First-principles data

[ωB97M-V//PBE0-D3(BJ)] gas-phase reaction Zr(MeCp)H3 → Zr(MeCp)H2 + H (remark: not checked against measurements): bond dissociation enthalpy (BDE) at 298 K = 309.0 kJ mol⁻¹, Gibbs free energy of reaction at 298 K and 1 bar = 272 kJ mol⁻¹, Gibbs free energy of reaction at 500 K and 1 bar = 246 kJ mol⁻¹, Gibbs free energy of reaction at 700 K and 1 bar = 219 kJ mol⁻¹
[ωB97M(2)//PBE0-D3(BJ)] gas-phase reaction SiF(OMe)3 → Si(OMe)3 + F: bond dissociation enthalpy (BDE) at 298 K = 682.2 kJ mol⁻¹
[ωB97M(2)//PBE0-D3(BJ)] gas-phase reaction YCp3(NMe3) → YCp3 + NMe3 (remark: not checked against measurements): bond dissociation enthalpy (BDE) at 298 K = 62.6 kJ mol⁻¹
[ωB97M(2)//PBE0-D3(BJ)] gas-phase reaction Ga(iPrCp) → Ga + iPrCp (remark: not checked against measurements): bond dissociation enthalpy (BDE) at 298 K = 356.4 kJ mol⁻¹
[CCSD(T)//PBE0-D3(BJ)] gas-phase reaction AlF2 → AlF + F (remark: not checked against measurements): bond dissociation enthalpy (BDE) at 298 K = 439.1 kJ mol⁻¹
[PBE0-D3(BJ)] gas-phase reaction SiH3(OEt) → SiH2(OEt) + H: bond dissociation enthalpy (BDE) at 298 K = 365.9 kJ mol⁻¹, entropy of reaction at 298 K and 1 bar = 123 J/(mol K)
[ωB97M-V//PBE0-D3(BJ)] gas-phase reaction ZnCl2(PH3) → ZnCl2 + PH3 (remark: not checked against measurements): bond dissociation enthalpy (BDE) at 298 K = 35.9 kJ mol⁻¹, Gibbs free energy of reaction at 298 K and 1 bar = 5 kJ mol⁻¹, Gibbs free energy of reaction at 500 K and 1 bar = -17 kJ mol⁻¹, Gibbs free energy of reaction at 700 K and 1 bar = -39 kJ mol⁻¹
[r²SCAN-D4//PBE0-D3(BJ)] gas-phase reaction NbF5(NH3) → NbF5 + NH3 (remark: not checked against measurements): bond dissociation enthalpy (BDE) at 298 K = 113.7 kJ mol⁻¹
[r²SCAN-D4//PBE0-D3(BJ)] gas-phase reaction Co(CO)2(NO)(NMe3) → Co(CO)(NO)(NMe3) + CO (remark: this method missed its lab check; the functionals disagree widely; the program warned about an electronic state): bond dissociation enthalpy (BDE) at 298 K = 171.9 kJ mol⁻¹
[ωB97M-V//PBE0-D3(BJ)] gas-phase reaction Zr(CF3)(OMe)3 → Zr(OMe)3 + CF3 (remark: not checked against measurements): bond dissociation enthalpy (BDE) at 298 K = 320.2 kJ mol⁻¹, Gibbs free energy of reaction at 298 K and 1 bar = 265 kJ mol⁻¹, Gibbs free energy of reaction at 500 K and 1 bar = 224 kJ mol⁻¹, Gibbs free energy of reaction at 700 K and 1 bar = 184 kJ mol⁻¹
[CCSD(T)//PBE0-D3(BJ)] gas-phase reaction WOF4(NH2Me) → WOF4 + MeNH2: bond dissociation enthalpy (BDE) at 298 K = 121.6 kJ mol⁻¹
[ωB97M(2)//PBE0-D3(BJ)] the gas-phase reaction Nb(iPr)Cl4 → NbCl4 + iPr (remark: not checked against measurements): bond dissociation enthalpy (BDE) at 298 K = 150.2 kJ mol⁻¹
[PBE0-D3(BJ)] gas-phase reaction GaCl2(NCO) → GaCl2 + NCO (remark: not checked against measurements): bond dissociation enthalpy (BDE) at 298 K = 391.7 kJ mol⁻¹, entropy of reaction at 298 K and 1 bar = 161 J/(mol K)
[PBE0-D3(BJ)] the gas-phase reaction BaMe2 → BaMe + Me (remark: not checked against measurements): bond dissociation enthalpy (BDE) at 298 K = 190.7 kJ mol⁻¹, entropy of reaction at 298 K and 1 bar = 112 J/(mol K)
[ωB97M-V//PBE0-D3(BJ)] the gas-phase reaction YCl → Y + Cl (remark: not checked against measurements): bond dissociation enthalpy (BDE) at 298 K = 509.4 kJ mol⁻¹, Gibbs free energy of reaction at 298 K and 1 bar = 480 kJ mol⁻¹, Gibbs free energy of reaction at 500 K and 1 bar = 459 kJ mol⁻¹, Gibbs free energy of reaction at 700 K and 1 bar = 437 kJ mol⁻¹
[ωB97M(2)//PBE0-D3(BJ)] gas-phase reaction Ni(CO)3(N2) → Ni(CO)2(N2) + CO (remark: this method missed its lab check): bond dissociation enthalpy (BDE) at 298 K = 146.7 kJ mol⁻¹